- N_O defect in a-In-Zn-O (In/Zn = 1/5), O site, originally CN = 4 with r(Zn–O) = 2.00, 2.11 Å and r(In–O) = 2.15, 2.21 Å: HSE06 (relaxed in HSE06) (remark: a learned potential made the glass; not checked against measurements, and a related check on crystals missed; one site in one model) ΔE for filling V_O with ½N2 (q = 0 → -1, EF = E_CBM, negative if favorable) 1.12 eV, ΔE for filling V_O with ½N2 (q = +2 → -1, EF = E_CBM, negative if favorable) 1.48 eV
- Co/TiN(111) (Ti-terminated, clean), single adatom: rev-vdW-DF2 (remark: the program warned about an electronic state; functionals disagree on its spin) d(ad–Ti), shortest, most stable site 2.36 angstrom, height above the topmost atom of the clean surface at the most stable adsorption site 1.71 angstrom, Bader partial charge at the energetically preferred site -0.88 e, adatom spin moment magnitude (Hirshfeld) at the preferred adsorption site 0.49 Bohr magnetons
- the product complex of the gas-phase ligand exchange RuOF4 + AlCl3 → RuOClF3 + AlCl2F, singlet: r2SCAN-D4//ωB97X-D3(BJ) (remark: not checked against measurements) relative enthalpy ΔH at 298 K (isolated reactants taken as zero) -169.3 kJ/mol
- β-Si3N4 (P63/m), P on Si's site next to a vacancy of N, charge -1, spin 1/2, on the N site with 3 Si at a mean 1.74 Å, about C1 symmetry, nucleus: Si with 4 N at 1.71 to 1.74 Å, 3.03 Å from the atom with the most spin: PBEsol on HSE06 geometries (remark: this charge is never the stable one; the isotropic part lacks core polarization) ²⁹Si isotropic hyperfine coupling constant -32.2 MHz, axial component b of the ²⁹Si hyperfine tensor (A∥ = a + 2b) -1.91 MHz
- α-cristobalite SiO2(101) surface with 4.9 single silanol groups per nm², Al atom (bonded to 2 C and Cl, and to O of the surface) of intact adsorbed AlMe2Cl, at a coverage of 0.61/nm²: HSE06 ΔSCF on r2SCAN+rVV10 geometries (remark: its lab check passed, but had no case like this; its calibration, in a metal, may not carry over) Al 2p3/2 binding energy (referenced to the vacuum level of the adsorbate-free surface, calibrated to one measured line) 79.20 eV
- reaction [Cu(NH3)5]²⁺ + NH3 ⇌ [Cu(NH3)6]²⁺ in aqueous solution: ωB97M-V/SMD//B3LYP-D4 with 12 explicit outer waters (remark: this method missed its lab check; the method's mean absolute error on like measurements is 1.8 log units) log10 of the association constant at 25 °C -1.9, ΔG° of reaction at 25 °C 11.0 kJ/mol
- gaseous [InF]2: PBE0-D3(BJ) In-L bond length (L bound through F) 2.203 angstrom, IAO atomic charge at the In center 0.61 e, atoms-in-molecules (AIM) charge of the central In atom 0.82 e, central atom–central atom distance 3.532 angstrom
- vapor-phase ligand metathesis of Al(CH3)2Cl with SiCl4 giving Al(CH3)Cl2 and SiCl3CH3: transition-state theory with Eckart tunneling on CCSD(T)//ωB97X-D3(BJ) (remark: not checked against measurements) log10 of the bimolecular rate constant in cm³/(molecule·s) at 100 °C (high-pressure limit) -29.4, log10 of the bimolecular rate constant in cm³/(molecule·s) at 200 °C (high-pressure limit) -26.5, log10 of the bimolecular rate constant in cm³/(molecule·s) at 300 °C (high-pressure limit) -24.5, log10 of the bimolecular rate constant in cm³/(molecule·s) at 400 °C (high-pressure limit) -23.1
- a free-standing (-111) film of 2 cation layers cut from monoclinic (P21/c) Hf0.5Zr0.5O2, Hf and Zr in alternate planes, with 4 × (O replaced by 2 F) on each face per 44 Å² cell: one-shot HSE06 on r2SCAN+rVV10 orbitals and geometries (remark: this method missed its lab check; it may have no barrier to the lower form; only metastable; the k-mesh can miss a band edge) depth of the bulk valence band maximum below the higher of the two surface vacuum levels 10.95 eV, E_vac − E_VBM(bulk) on the side with the lower vacuum level 10.41 eV
- Mo substituting for Si at the metastable form of the coincidence interface of tetragonal MoSi2(110) with O-terminated α-quartz SiO2(0001), one antisite atom per 1.59 nm², matched at 9:7 surface cells, rotated by 19°, SiO2 strained by 4.4% and 4%: DFT (r2SCAN) (remark: this method missed its lab check; an idealized interface, with no sites tried inside the SiO2; the partner has distorted; the clean interface may be only metastable; the host has moments that may be an artifact; the conductor would break within itself first; the fracture surfaces are metastable; the bare oxygen-rich face may have a lower form) Rice–Wang change in the work of separation per antisite atom on the MoSi2 fracture surface (negative if embrittling) -0.06 eV, change in the work of separation per unit area for an antisite atom on the MoSi2 fracture surface -0.01 J/m^2
- MgO (Fm-3m), N on O's site next to interstitial H, charge 0, atom: N with 1 H at 1.01 Å and 6 Mg at 2.10 to 2.21 Å, part of the defect: DFT (r2SCAN) ground-state q_Bader(N) -1.87 e
- Si-O bond breaking (Al silicate cluster: Si(OH)3-OAl(OH)2(H2O), etchant: HF + H3O⁺, solvent: water), associative reaction path, 1 M etchant as a preformed complex, 3 added explicit waters: ωB97M-V/C-PCM//B3LYP-D4 (remark: this method missed its lab check; the change with temperature is unreliable; the metal has fewer neighbors than in many solids, so may react far more easily than its film; the metal may hold too few waters; forms with a further bridge, which can be much lower, were left out) log10 of the per-bond transition state theory rate in s⁻¹ at 80 °C with 1 M preformed etchant complex 2.7